Crystal & Symmetry & Functional & Spin polarisation of the current along its most favourable direction [%] & Maximum altermagnetic spin splitting [eV] & Mean altermagnetic band splitting [eV] & Energy of the lowest non-altermagnetic order relative to the lowest altermagnetic order [meV per magnetic atom] \\
\hline
LiCrSe2 & Pnnm & r2SCAN & 0.0 & 0.00 & 0.000 & -6.6 \\